| compound | system | functional | remark | result |
|---|---|---|---|---|
| clean TiN(100) | ordered monolayer of the thiol C6H5F9S (R-SH → RS* + ½ H2, R = 1H,1H,2H,2H-perfluorohexyl), 2-molecule cell, 3.74 molecules/nm² | BEEF-vdW on rev-vdW-DF2 geometries | not checked against measurements | energy of reaction per attached molecule starting from the unfunctionalised substrate and the gas (negative if downhill) -1.42 eV; bare-surface work function Φ0 3.14 eV |
| reaction Ru(CH3)Cp(CO)2* → RuCp(CO)2* + CH3* on Ru(0001) precovered with 7.5 CO per nm² | supercell area of 1.59 nm² | harmonic transition-state theory on RPBE//rev-vdW-DF2 | may be too fast, as any rise to the separated fragments isn't counted | decadic logarithm of the reactive sticking coefficient at 300 °C in the absence of blocking by the layer -23.1 |
| the gas-phase ligand exchange AlH2F + BH3 → AlH3 + BH2F | - | CCSD(T)//ωB97X-D3(BJ) | not checked against measurements | molar reaction enthalpy ΔrH at T = 298 K 43.5 kJ mol⁻¹ |
| monoclinic ZrO2 | S atom occupying an O lattice site (SO), charge -1, spin 1/2, on the O site with 3 Zr at a mean 2.09 Å, about C1 symmetry, nucleus: Zr with 7 O at 2.03 to 2.32 Å, 4.0 Å from the atom with the most spin | DD-PBE0 on HSE06 geometries | not checked against measurements; the sign means little, as η is near 1 | ⁹¹Zr quadrupole coupling constant CQ -27.6 MHz |
| a-In-Ga-O (cation ratio In:Ga = 2:1) | O atom (bonded to 2 In and 1 Ga; 3.67 Å from the defect) at an O vacancy (charge +2; the missing O was bonded to 4 In; nearest metals In at 2.2 Å, In at 2.3 Å, In at 2.3 Å, In at 2.5 Å and In at 3.6 Å) | HSE06 on r2SCAN geometries | such values missed their lab check; a learned potential made the glass | nuclear quadrupole coupling constant C_Q of ¹⁷O 3.65 MHz |
| a-In-Ga-O (cation ratio In:Ga = 1:2) | H atom (of a hydroxyl; nearest O at 0.973 and 2.42 Å; its O has Ga at 2.01 Å (which has 5 O), In at 2.20 Å (6 O)) at interstitial H (charge -1; as a hydroxyl; nearest metals Ga at 2.4 Å, Ga at 2.6 Å, In at 2.7 Å, Ga at 2.9 Å and In at 2.9 Å) | LAK on r2SCAN geometries | such values missed their lab check, which had only other elements; a learned potential made the glass; metals trap two of the electrons, and in HSE06 such forms are almost never as stable as charge +1; includes a lasting rearrangement of the glass | ²H quadrupolar coupling constant (C_Q) 0.277 MHz; asymmetry ηQ of the quadrupole coupling tensor 0.02 |
| a-Ga-Zn-O (cation ratio Ga:Zn = 1:5) | O atom (bonded to 1 Ga and 2 Zn; 3.43 Å from the defect) at interstitial H (charge +1; as a hydroxyl; nearest metals Zn at 2.5 Å, Zn at 2.6 Å, Zn at 2.6 Å, Zn at 2.7 Å and Zn at 2.7 Å) | r2SCAN meta-GGA | not checked against measurements; a learned potential made the glass; includes a lasting rearrangement of the glass; without the cell's charged background, about 0.2 eV higher per unit of positive charge; with the core hole its sign may differ | initial-state O 1s core-level binding energy shift relative to the O average in the defect-free film 0.21 eV; initial-state O 1s core-level binding energy shift relative to the same atom in the defect-free structure -0.13 eV |
| initially bare hexagonal La2O3(0001) after adsorption of 0.8 HBr per nm² | 1.20 nm² supercell | HSE06//r2SCAN+rVV10 | - | highest occupied state of the slab's upper half relative to the vacuum level -6.72 eV; conduction band minimum of the slab's upper half relative to vacuum -1.53 eV |
| gas-phase dissociative ionization e⁻ + Nb(OEt)2 → Nb(OEt)⁺ + OEt + 2 e⁻ | - | CCSD(T)//ωB97X-D3(BJ) | not checked against measurements; a structure keeps a stray imaginary mode | reaction threshold energy from thermochemistry at 0 K 11.32 eV |
| monoclinic HfO2 | Ti–Ba defect pair (TiHf–BaHf), charge -1, spin 1/2, about C1 symmetry, nucleus: Ti with 6 O at 1.85 to 2.18 Å, part of the defect, 2.97 Å from the atom with the most spin | r2SCAN on HSE06 geometries | this charge is never the stable one | site spin magnetisation (Voronoi-cell integration) -0.003 electrons |
| the aqueous cleavage of the In-P bond of In(OH)2(H2O)-PH2 (a cluster model of InP) by HF | 6 further explicit waters, etchant at 1 mol/L, a path on which the metal first binds the new group | ωB97M-V/C-PCM//B3LYP-D4 | this method missed its lab check; no saddle was found, so a constrained structure stands in for it; includes the metal's uptake of water; the metal may hold too few waters | TS3 free energy vs. free reactants (In-P bond rupture, 25 °C) -23.1 kJ mol⁻¹ |
| Ir_3 on H-terminated Si(100)-(2×1), one H per dimer atom | putative global minimum, including any reaction with the surface | r2SCAN+rVV10 | this method missed its lab check; an atom lies within the surface; may include a change of the surface itself; it reacts with the surface, and a lower structure may well be missing | binding energy per atom relative to isolated adatoms (positive = bound) 0.77 eV |